Calculated properties

| Crystal | Space group | System | Functional | Calculated width of the largest electronic gap close to EF [eV] | Calculated electronic gap between occupied and empty levels [eV] |
|---|---|---|---|---|---|
| MgScInS4 | Imma, orthorhombic | Bi on the Sc site (Bi_Sc), 1 in 4 | r2SCAN | 0.695 | 0.695 |
| TiPt3S8 | P-3m1, trigonal | - | HSE06+D3(BJ) | 0.239 | 0.239 |